Simulation summary

Calculations on a (111)-oriented Pd6YSrB surface (F-43m) with r2SCAN meta-GGA yield an E_surf of 1.17 J m-2.
Calculations on a (160)-oriented Pt8K2Ge surface (Amm2) with DFT (PBEsol) yield an E_surf of 1.24 J m-2.
Calculations on a (11-1)-oriented Nb6AlMgLiO11 surface (P21/m) with r2SCAN meta-GGA (remark: may be polar) yield an E_surf of 1.58 J m-2.
With r2SCAN+rVV10, we obtain for the (01-11) surface of ZnGeTe2 (P3m1) an E_surf of 0.48 J m-2.
Calculations on a (311)-oriented ZnReTa2 surface (Fm-3m) with DFT (PBEsol) yield an E_surf of 2.36 J m-2.
With r2SCAN meta-GGA, we obtain for a (001)-oriented Cu16Sb2Si7Se23 surface (P1) (remark: may be polar) an E_surf of 0.33 J m-2.
Calculations on the (011) surface of Ni2GeSi (Pmn21) (no spin) with DFT-LDA yield an E_surf of 1.92 J m-2.
With r2SCAN meta-GGA, we obtain for a (012)-oriented PtRuFeGe surface (Pmn21) an E_surf of 1.40 J m-2.